Computed values

crystal	space group	case	theory	result
HfV2B6	P-31m	Ga substituting for B, 1 in 18	TM	DOS within ~0.4 eV of E$_{F}$ 0.429 states/eV per atom
HfZrS$_{3}$Te	P2/m, no. 10	Sc$_{Hf}$ (4-fold site), 1 out of 4	rVV10	calculated gap between the highest occupied and lowest unoccupied levels 0.000 eV
MgZrZn2	Fm-3m	(110) surface, 20.7 Å film	GAM	E$_{vac}$ − E$_{F}$ 4.2 eV
Cu$_{2}$ZnSiS$_{2}$Te$_{2}$	Fmm2, no. 42	-	HSE06 hybrid DFT	50th-percentile optical transition energy 5.368 eV